When the (11-20) surface of InBP2 in P3m1 (7.3 Å film) is calculated with PBE+D3(BJ) (remark: doubtful: it includes the strain energy of another functional's geometry), the surface energy is 0.29 J/m2. When a (111)-oriented fluorite-type CoSi2 surface (thickness t = 15.3 Å) is calculated with DFT (PBEsol) (remark: doubtful: it includes the strain energy of another functional's geometry), the surface energy is 1.72 J/m2. When a (11-20) slab of yttrium scandium aluminum nitride (YScAlN3) in P3m1, no. 156 (thickness t = 9.5 Å) is calculated with PET-OMAD-S+D3(BJ) (machine-learned potential), the surface energy is 2.73 J/m2. We ran r2SCAN meta-GGA on the (110) surface of SnGeTe2 in P4/mmm (15.3 Å film) (remark: doubtful: it includes the strain energy of another functional's geometry) and found that its surface energy is 0.18 J/m2. When a (110)-oriented B2 RuAl surface in Pm-3m, no. 221 (thickness t = 4.2 Å) is calculated with DFT (PBE), the surface energy is 2.38 J/m2. We ran DFT (PBE) on a (100)-oriented o-HfO2 surface in Pca2_1, no. 29 (thickness t = 10.5 Å) and found that its surface energy is 1.19 J/m2. We ran MACE-MPA-0 (machine-learned potential) on a (010)-oriented Ni2GeSi surface in P2_1/m, no. 11 (thickness t = 8.4 Å) and found that its surface energy is 1.56 J/m2. When the (100) surface of CoNi2Si6 in Immm (5.7 Å film) is calculated with DFT-LDA (remark: doubtful: it includes the strain energy of another functional's geometry), the surface energy is 1.90 J/m2. When a (010)-oriented NiCoGeSi surface in Pmn2_1, no. 31 (thickness t = 16.0 Å) is calculated with DFT (PBE), the surface energy is 2.05 J/m2. When a (11-20)-oriented In2PAs surface in R3m, no. 160 (thickness t = 10.6 Å) is calculated with DFT-LDA (remark: doubtful: it includes the strain energy of another functional's geometry), the surface energy is 0.73 J/m2. When a (001)-oriented B20 RuSi surface (thickness t = 16.6 Å) is calculated with DFT (PBEsol) (remark: doubtful: it includes the strain energy of another functional's geometry), the surface energy is 2.42 J/m2. We ran DFT (PBEsol) on a (10-10)-oriented AlTi2C MAX phase surface in P6_3/mmc, no. 194 (thickness t = 8.0 Å) (remark: doubtful: it includes the strain energy of another functional's geometry) and found that its surface energy is 2.90 J/m2. When a (110)-oriented fcc Sn surface (thickness t = 6.8 Å) is calculated with BLYP (remark: doubtful: it includes the strain energy of another functional's geometry), the surface energy is 0.01 J/m2. Experimentally, Sn (I41/amd) has a mean surface energy of 0.68 J/m² (solid at melting point). We ran MACE-MPA-0 (machine-learned potential) on a (11-20) slab of Ni-Fe compound NiFe in P-6m2, no. 187 (thickness t = 6.3 Å) and found that its surface energy is 2.53 J/m2. We ran WC on a (110) slab of barium strontium oxide (BaSrO2) in P4/mmm, no. 123 (thickness t = 10.9 Å) (remark: doubtful: it includes the strain energy of another functional's geometry) and found that its surface energy is 0.40 J/m2. We ran r2SCAN meta-GGA on a (11-20)-oriented Al2Ga2SbAs3 surface in R3m, no. 160 (thickness t = 6.2 Å) (remark: doubtful: it includes the strain energy of another functional's geometry) and found that its surface energy is 0.74 J/m2. We ran SevenNet-l3i5+D3(BJ) (machine-learned potential) on a (010)-oriented M'-type TaYO4 surface (thickness t = 5.5 Å) and found that its surface energy is 0.85 J/m2. We ran SevenNet-l3i5 (machine-learned potential) on a (0001) slab of quartz (SiO2) in P3_221, no. 154 (thickness t = 5.5 Å) and found that its surface energy is 2.20 J/m2. In the lab, SiO2 (quartz, P3121) shows a mean surface energy of 0.78 J/m² (powder). When a (110) slab of magnesium zinc oxide (Mg4ZnO5) in I4/m, no. 87 (thickness t = 4.7 Å) is calculated with rigid-ion Morse (force field), the surface energy is 1.68 J/m2. When a (010) slab of Na-Zn-Sn compound Na6ZnSn2 in C2/m, no. 12 (thickness t = 5.4 Å) is calculated with PET-OMat-S (machine-learned potential), the surface energy is 0.25 J/m2. When the (110) surface of Nb4TiN5 in I4/mmm (4.4 Å film) is calculated with PET-MAD-S 1.6 (machine-learned potential), the surface energy is 1.12 J/m2. We ran DFT-LDA on a (010) slab of titanium nickel germanide (TiNiGe2) in Pmn2_1, no. 31 (thickness t = 11.8 Å) (remark: doubtful: it includes the strain energy of another functional's geometry) and found that its surface energy is 1.43 J/m2. When a (100) slab of cadmium zinc oxide (CdZnO2) in Pmn2_1, no. 31 (thickness t = 5.1 Å) is calculated with DFT (PBEsol), the surface energy is 0.90 J/m2. When a (11-20)-oriented GaInNSb surface in R3m, no. 160 (thickness t = 3.9 Å) is calculated with DFT (PBEsol), the surface energy is 0.32 J/m2. We ran DFT (PBEsol) on a (100) slab of tantalum telluride (TaTe4) in P4/mcc, no. 124 (thickness t = 6.6 Å) (remark: doubtful: it includes the strain energy of another functional's geometry) and found that its surface energy is 0.20 J/m2. We ran DFT (PBE) on a (100) slab of Pt-In-Ga compound Pt3In5Ga in I-4m2, no. 119 (thickness t = 4.5 Å) and found that its surface energy is 0.75 J/m2. When a (010) slab of indium aluminum arsenide (InAl2As3) in Imm2, no. 44 (thickness t = 6.2 Å) is calculated with PET-OMat-S (machine-learned potential), the surface energy is 0.70 J/m2. We ran DFT-LDA on a (110)-oriented Heusler Ni2MnSb surface (thickness t = 4.2 Å) (remark: doubtful: it includes the strain energy of another functional's geometry) and found that its surface energy is 1.43 J/m2. We ran r2SCAN meta-GGA on a (010)-oriented MoWGeSi3 surface in Amm2, no. 38 (thickness t = 4.6 Å) and found that its surface energy is 2.15 J/m2. When a (11-20)-oriented Si2CGe surface in R3m, no. 160 (thickness t = 5.0 Å) is calculated with PBE+D3(BJ) (remark: doubtful: it includes the strain energy of another functional's geometry), the surface energy is 0.93 J/m2. We ran DFT (PBE) on a (100)-oriented orthorhombic ZnGeN2 surface in Pna2_1, no. 33 (thickness t = 11.0 Å) and found that its surface energy is 1.53 J/m2. We ran DFT (PBEsol) on a (010) slab of W-Pt-Ni compound WPtNi in Imm2, no. 44 (thickness t = 7.5 Å) and found that its surface energy is 3.32 J/m2.